| Crystal | Symmetry | Case | Theory | Static k value |
|---|---|---|---|---|
| TaNO | I4_1md | +0.75% biaxial strain in the (001) plane | GGA-PBEsol | 37.5 |
| tin fluoride (SnF3) | Fm-3m | - | r²SCAN | 8.9 |